Calculated properties

RbLaO2 (R-3m), (11-20) surface, 3.8 Å film by PET-OMat-S (machine-learned potential) => surface energy per unit area 0.5 J/m2
chalcopyrite silver indium disulfide (110), 4.2 Å slab by r2SCAN => surface energy per unit area 0.4 J/m2
ordered In₀.₈Ga₀.₂As₀.₈Sb₀.₂ (11-20) (R3m, rhombohedral), 8.6 Å slab by PBE (remark: doubtful: it includes the strain energy of another functional's geometry) => surface energy per unit area 0.4 J/m2
In2Ga2P3As (R3m), (11-20) surface, 10.2 Å film by PBE => surface energy per unit area 0.5 J/m2
NiCuAl₂ (110) (P4/mmm, tetragonal), 6.2 Å slab by PBE => surface energy per unit area 1.3 J/m2
ordered In₀.₅Ga₀.₅P₀.₅As₀.₅ (11-20) (R3m, rhombohedral), 6.2 Å slab by LDA (remark: doubtful: it includes the strain energy of another functional's geometry) => surface energy per unit area 0.8 J/m2
ordered Ge₀.₅Si₀.₅O₂ (100) (Pmn2₁, orthorhombic), 8.3 Å slab by PET-OMAD-S (machine-learned potential) => surface energy per unit area 2.2 J/m2
ZrNbCN (11-20) (R3m, rhombohedral), 4.8 Å slab by PBEsol => surface energy per unit area 3.1 J/m2
Ni₂Al₅ (110) (C2/m, monoclinic), 10.6 Å slab by LDA (remark: doubtful: it includes the strain energy of another functional's geometry) => surface energy per unit area 1.6 J/m2
hafnium(IV) silicate (110) (I4₁/amd, tetragonal), 4.7 Å slab by LDA (remark: doubtful: it includes the strain energy of another functional's geometry) => surface energy per unit area 1.8 J/m2
Y₂Sc₂AlPN₄ (010) (Imm2, orthorhombic), 6.8 Å slab by SCAN (remark: doubtful: it includes the strain energy of another functional's geometry) => surface energy per unit area 1.2 J/m2
Ge3Si2C (P3m1), (11-20) surface, 5.6 Å film by PBEsol => surface energy per unit area 0.8 J/m2